Computed values

BiSeI [Pnma], (010) surface, 6.3 Å film / HSE06@PBE / computed bandgap 2.12 eV; vs experiment: bulk BiSeI (Pnma): optical gap = 1.3 eV (light polarised E parallel to c)
Ba3As2P [P-62m], neutral interstitial oxygen, relative to the pure elements, supercell of 36 atoms / hybrid DFT (HSE06) (remark: doubtful: it includes the strain energy of another functional's geometry) / formation energy -3.27 eV
La5Ni5Cu2 [C2/m] / HISS / density of states N(E) averaged over approximately E_F ± 0.4 eV 0.494 states/eV per atom
AlB2-type MgB2 [P6/mmm], zirconium substituting for magnesium, 1 of 24 replaced / DFT (r2SCAN) / substitution energy E_sub -2.34 eV
Ta2NbO6 [P42/mnm], (001) surface, 13.0 Å film / MACE-MPA-0 (machine-learned potential) / surface energy per unit area 1.29 J/m²
Cs3SbTe3 [R3m], Pb substituting for Sb, 1 in 4 / hybrid DFT (HSE06) / computed maximum bandgap in the neighbourhood of the Fermi energy 0.995 eV / computed gap between the highest occupied and lowest unoccupied levels 0.787 eV / total spin moment per cell 1 μB / maximum local spin moment 0.157 μB
Ta3Nb3Pt2 [R32], (10-10) surface, 8.4 Å film / DFT (r2SCAN) / surface energy per unit area 2.68 J/m²
PtNi3Si4 [P21/m] / DFT (r2SCAN) / atomic volume 12.7 A^3/atom
Sc4Pd5Ag [P4/mmm], (110) surface, 4.7 Å film / DFT (r2SCAN) / density of states N(E) averaged over approximately E_F ± 0.2 eV 0.662 states/eV per atom
(010)-oriented CoNiCu4 surface [Cm], 4.9 Å thick / hybrid DFT (HSE06) / net magnetic moment μ 0.47 μB/atom
SnBiSbTe4 [P2/m], 2D sheet, 1L / LAK / reciprocal of the direction-averaged inverse hole effective mass 0.157 m_0
(11-20)-oriented Pb4SnSe4Te surface [R-3m], 8.7 Å thick / DFT (r2SCAN) / electron affinity 3.53 eV